DFT results

trigonal RbGeIO₆ in P312, no. 149 by HSE → E_f -1.0 eV atom⁻¹
tetragonal KLiMnTe₂ in I4̄m2, no. 119 by r²SCAN → E_f -1.1 eV atom⁻¹